Simulation summary

Task: estimate the r2SCAN meta-GGA result for Mn diffusion along the Σ3 (112)[1-10] symmetric tilt grain boundary in bcc Mo (remark: this method missed its lab check).
Answer: ΔE$_{sub}$ of Mn relative to the most stable Mn state there 0.00 eV, energy of the Mn_Mo–v_Mo pair above the most favourable Mn configuration there 2.58 eV and ΔE$_{int}$ for Mn (interstitial or interstitialcy, relative to the most stable Mn state there) 3.61 eV

Task: estimate the r2SCAN meta-GGA result for Mn diffusion along the coincidence interface of Cu(111) with Al-terminated wurtzite AlN(0001) (13:9 surface unit cells, twist angle 13.9°, in-plane strain in AlN of -2.2% and -2.2%) (remark: this method missed its lab check; an idealized interface).
Answer: ΔE$_{sub}$ of Mn relative to the most stable Mn state there 0.00 eV and energy of the Mn_Cu–v_Cu pair above the most favourable Mn configuration there 1.08 eV

Task: estimate the r2SCAN meta-GGA result for Mn diffusion along the coincidence interface of Cu(001) with TiN(001) (13:9 surface unit cells, twist angle 33.7°, in-plane strain in TiN of 1.5% and 1.5%) (remark: this method missed its lab check; an idealized interface).
Answer: ΔE$_{sub}$ of Mn relative to the most stable Mn state there 0.00 eV, energy of the Mn_Cu–v_Cu pair above the most favourable Mn configuration there 0.25 eV and ΔE$_{int}$ for Mn (interstitial or interstitialcy, relative to the most stable Mn state there) 0.44 eV